Calculated properties

At the PBEsol on r2SCAN+rVV10 geometries level, a free-standing (100) film of 6 cation layers cut from antipolar orthorhombic (Pbca) Hf0.5Zr0.5O2 (indexed on a 10.0 × 5.2 × 5.1 Å cell, Hf and Zr in alternate planes, with 1 H2O taken up on each face per 27 Å² cell) (remark: the same calculation in r2SCAN+rVV10 missed its lab check; the bare film is only metastable) shows a [E(slab + n H2O) − E(bare slab) − n E(H2O)]/n of -1.823 eV. At the DD-PBE0 on HSE06 geometries level, the Rh_Si defect in β-silicon nitride (space group P63/m, hexagonal) (charge -2, spin 3/2, about Cs symmetry, nucleus: N with 3 Si at 1.74 to 1.76 Å, 2.95 Å from the atom with the most spin) shows a ¹⁴N Fermi contact hyperfine constant of 3.52 MHz, a ¹⁴N dipolar HFCC A_dip (A∥ = A_iso + 2A_dip) of 0.79 MHz, a C_Q(¹⁴N) of -2.30 MHz and a spin density integrated over the atom's Voronoi cell of 0.044 electrons. According to r2SCAN on HSE06 geometries, Si on Hf's site next to Zr on Hf's site in monoclinic HfO2 (space group P21/c) (charge +1, spin 1/2, about C1 symmetry, nucleus: Zr with 7 O at 2.01 to 2.52 Å, part of the defect, 4.1 Å from the atom with the most spin) has a ⁹¹Zr quadrupole coupling constant C_Q of -63.9 MHz and a spin density integrated over the atom's Voronoi cell of 0.000 electrons. According to r2SCAN meta-GGA, Al3Sc (space group Pm-3m) (L12 structure, in compression along [111], other stresses relaxed) (remark: past the first instability in r2SCAN) has a strain perpendicular to both the compression axis and [1-10] at 14% axial shortening of 4.2 %, a strain perpendicular to both the compression axis and [1-10] at 16% axial shortening of 5.6 %, a strain perpendicular to both the compression axis and [1-10] at 18% axial shortening of 7.4 %, a strain perpendicular to both the compression axis and [1-10] at 19% axial shortening of 8.2 %, a strain perpendicular to both the compression axis and [1-10] at 20% axial shortening of 9.3 % and a strain perpendicular to both the compression axis and [1-10] at 22% axial shortening of 13.1 %. According to DD-r2SCAN, the Sc_Al defect in corundum (alumina) (M_tot = 0 μ_B at q = 0, M_tot = 1 μ_B at q = -1) has a ΔQ in the one-dimensional configuration coordinate diagram (0/-1) of 1.11 amu^½ Å and a largest single-atom relaxation between charge states 0 and -1 of 0.12 Å. At the rev-vdW-DF2 level, the band of the symmetric Si-O stretch of O bonded to Ga and Si (mixed with the bend of OH bonded to Ga and In; Ga-O stretch of O bonded to Ga and Si; one mode per cell) at the reacting site after the step O-H* + O-SiH3* → (O)2SiH2* + H2 (earlier: SiH3(NiPr2) binds at O-H and loses NiPr2 as HNiPr2) on amorphous InGaZnO4 with a surface OH density of 6.9 nm⁻² (cell area 1.2 nm²) (remark: one small patch, and a learned potential made the glass; the product may have lower forms) shows an average length of the stretching bonds of 1.644 Å. According to transition-state theory on rev-vdW-DF2//r2SCAN+rVV10, the etch step (*O)SiF3 + HF(g) + NH3(g) → *OH + NH3(g) + SiF4(g) (HF breaking the last Si-O back bond, with NH3 as the proton's relay; once the site has reacted with 2 HF) on NH2-terminated α-cristobalite SiO2(101) at 4.9 NH2 nm⁻² (1.63 nm² surface cell) (remark: r2SCAN+rVV10 missed its lab check on barriers; the products lie above the transition state; the surface is metastable, as it has a lower form) has a log10 of the barrier-crossing rate constant in s⁻¹, from an intermediate, at 25 °C of 4.2, a log10 of the barrier-crossing rate constant in s⁻¹, from an intermediate, at 250 °C of 8.2 and a log10 of the barrier-crossing rate constant in s⁻¹, from an intermediate, at 600 °C of 10.4. According to DD-r2SCAN, the (Ge_Si–N_i) defect complex in diamond cubic silicon (space group Fd-3m, cubic) (spin magnetic moments of 1 and 0 μB in charge states 0 and -1, respectively, metastable in charge state 0) (remark: other motions may carry the capture; such barriers missed their lab check, and real ones can be far lower) has a Marcus-theory energy barrier to hole capture, initial charge -1 of 0.08 eV. At the RPBE ΔSCF on r2SCAN+rVV10 geometries level, a surface Si atom (bonded to 3 Co and 2 Si, and to Br and Ti of the adsorbate; 0.1 Å below the adsorbate-free surface's top heavy atom) beside reacted TiBr4 (split into Br3Ti (on Co and Si) and Br (on Co and Si)) on clean CoSi2(111) with the surface stacking sequence Si/Co/Si (adsorption density 0.91 nm⁻²) (remark: its lab check passed, but had no case like this; other products may be lower) shows a Si 2p3/2 core-level binding energy relative to E_F (calibrated against one experimental peak) of 99.54 eV and a Si 2p3/2 core-level shift with respect to the substrate line of 0.04 eV. At the r2SCAN meta-GGA level, V_O+F near the SiO2/Si0.5Ge0.5(001) interface, with the Si0.5Ge0.5 strained to Si (at a depth of 0.3 Å in the Si0.5Ge0.5 from interface 1) (remark: one site in one model; the same calculation in HSE06 missed its lab check) shows a Fermi level position above the Si0.5Ge0.5 VBM where the stable charge state changes between +1 and -1 of 0.18 eV. At the rev-vdW-DF2 on r2SCAN+rVV10 geometries level, one N2 molecule in amorphous-phase Si2N2O (at one cell's bottleneck, in a ring of 7 Si, 5 N and 2 O atoms, centred 1.54 Å from the nearest atom of the undisturbed glass, closest contact N to O 2.27 Å) (remark: not checked against measurements; a learned potential made the glass; for the intact gas, which may also react with the glass) shows an energy barrier for permeation from the gas phase to the highest saddle point on the most favourable path through the glass of 4.25 eV and a bottleneck energy of the easiest diffusion path through the glass, relative to the most stable site of 3.55 eV. At the rev-vdW-DF2 level, the saddle point for N migration into the Ru(10-10) surface (the least strongly bound of 10.1 N/nm² adsorbed atoms (7 per cell), the others staying on the surface, on the path between its preferred site in the top 2.15 Å and its preferred site 2.15 to 4.3 Å below the surface) (remark: the saddle leads to a state with another adatom moved) shows a maximum displacement of a substrate atom due to all N atoms in the supercell of 0.48 Å and a host-lattice strain energy per cell due to all N atoms of 3.23 eV. According to rev-vdW-DF2, chd adsorbed on Mo(110) precovered with 1.8 CH2CHCHCH2 per nm² (1.12 nm² cell, chd: 1,3-cyclohexadiene) (remark: this method missed its lab check on clean surfaces; the layer has a lower arrangement that the search missed) has an adsorption energy ΔE_ads (exothermic negative) of -2.40 eV and an adsorption energy relative to that on the clean surface (positive = destabilized) of 0.27 eV. According to r2SCAN meta-GGA, an unsupported 1.87-nm-thick nanosheet with (01-11) faces, made of trigonal Ta2N (ditantalum nitride) (space group P-3m1, trigonal) (24-atomic-layer slab, both surfaces Ta-terminated, unrelaxed spacing of 0.18 Å to the subsurface N layer, T = 300 K, transport along [11-2-3]) (remark: not checked against measurements) has a Sharvin conductance per unit width of 14.3 G₀/nm, a Sharvin conductance per unit cross section G_Sh/A of 0.591 ×10¹⁵ S/m², a (G_bal/A)/(G_bal/A)_bulk of 0.681 and a bulk-normalized conductivity (CRTA, same τ as bulk) of 0.397. According to HSE06 on r2SCAN geometries, an O atom (bonded to 1 In and 2 Ga at 1.81 to 2.19 Å) in amorphous In-Ga-O with In:Ga = 1:2 (no defects, quench #8) (remark: such values missed their lab check; a learned potential made the glass) has an electric quadrupole coupling constant C_Q of the O-17 nucleus of 5.85 MHz. According to DD-r2SCAN, the (Sn_In–O_i) defect complex in bixbyite indium oxide (space group Ia-3, cubic) (most stable configuration of each charge state) (remark: the pair may not be bound; the supercell may bias an open shell's anisotropy; not checked against measurements) has a min. slope of formation energy vs. (001) biaxial tensile strain across orientational variants of the defect, q = +2, E_F = VBM of -131 meV/%, a maximum dE_f/dε over defect orientations for biaxial tensile strain in the (001) plane, q = +2, E_F at the VBM of -65 meV/%, a lowest slope of formation energy vs. tensile strain among defect orientations, uniaxial stress along [110], charge +2, Fermi level at the valence band maximum of -104 meV/% and a maximum strain derivative of the defect formation energy over orientations, uniaxial tension along [110], charge state +2, Fermi level at the VBM of 14 meV/%. At the r2SCAN+rVV10 level, the band of the rock of CH3 bonded to Si (mixed with the antisymmetric Si-C stretch of CH3 bonded to Si; bend of OH bonded to two Zr; the 3rd highest in wavenumber of 3 such; 2 modes per cell) at the reacting site after the step O-H* + SiMe3(NMe2) → O-SiMe3* + HNMe2 on hydroxylated monoclinic ZrO2(001), with 7.5 bridging OH per nm² (1.1 nm² cell) (remark: not checked against measurements; the product may have lower forms) shows an infrared intensity per cell for polarization perpendicular to the surface of 7.7 km/mol. At the r2SCAN meta-GGA level, the recoil ejection of N from the surface of initially clean Cu(111) with 18.2 N atoms added per nm² (N knocked outward at 0° to the surface normal, no atom higher, 4 N-Cu bonds to the substrate, 0.66 nm² supercell at 0 K) shows a mean length of its N–Cu bonds with the surface prior to the kick of 1.88 Å, a pre-recoil Bader charge Q_B of the N that receives the kick of -1.13 e and a mean partial charge from Bader analysis on the copper attached to it before momentum transfer of 0.50 e. At the HSE06 on r2SCAN geometries level, a Zn atom (bonded to 4 O; 3.64 Å from the defect) at an O vacancy (charge +2; the missing O was bonded to 4 In; nearest metals In at 2.3 Å, In at 2.4 Å, In at 2.4 Å, Zn at 2.8 Å and In at 3.3 Å) in In-Ga-Zn oxide (amorphous, 1:1:2 metal atomic ratio) (remark: such values missed their lab check; a learned potential made the glass; includes a lasting rearrangement of the glass) shows a ⁶⁷Zn C_Q of 26.1 MHz. According to binary-encounter-Bethe (BEB) theory on G0W0 levels//ωB97X-D3(BJ), gaseous B(SiH3)2 (name: bis(silyl)boron) (remark: not checked against measurements) has an electron ionization (EI) cross-section peak energy of 58 eV. At the rev-vdW-DF2 level, SiH3Cl(ads) → SiH2Cl(ads) + H(ads) on NbSi2(10-12) (Si termination, Br precoverage 6.5 nm⁻²) (surface cell area 1.53 nm²) (remark: the surface itself rearranges; the layer rearranges into a higher form than its reference, and a lower one may exist; getting through the layer probably has a higher barrier) shows a Si–H distance in the transition state, breaking bond of 2.00 Å, an absolute value of the transition-state imaginary frequency, frozen slab of 138 cm⁻¹, a net Bader charge of the adsorbate at the transition state of -0.64 e and a ZPE(TS) − ZPE(reactant state) of -0.09 eV. According to r2SCAN meta-GGA, the (As_Si–N_i) defect complex in 4H-silicon carbide (space group P63mc, hexagonal) (most stable configuration of each charge state) (remark: the pair may not be bound; not checked against measurements) has a lowest eigenvalue of the elastic dipole tensor in charge state +2, with the Fermi level at the VBM (positive for lattice expansion) of 8.9 eV, an elastic dipole P_mid (intermediate eigenvalue, positive for outward expansion of the crystal), charge +2, E_F = VBM of 14.5 eV and a largest eigenvalue of the defect force-dipole tensor at charge +2, with the Fermi level at the valence band edge (positive when the defect expands the lattice) of 32.7 eV. At the r2SCAN meta-GGA level, an O atom (bonded to 2 Ga and 1 Zn; 3.84 Å from the defect) at an O vacancy holding one H (charge +1; as H on metal; the missing O was bonded to 1 Ga and 3 Zn; nearest metals Zn at 2.0 Å, Zn at 2.0 Å, Ga at 2.1 Å, Zn at 2.1 Å and Ga at 3.2 Å) in amorphous Ga-Zn oxide (Ga:Zn = 1:1) (remark: not checked against measurements; a learned potential made the glass; without the cell's charged background, about 0.2 eV higher per unit of positive charge; with the core hole its sign may differ) shows an O 1s binding energy shift without final-state effects, relative to the O average in the defect-free film of 0.20 eV and a ΔE_B(O 1s, initial state) with respect to the same site in the defect-free cell of 0.50 eV.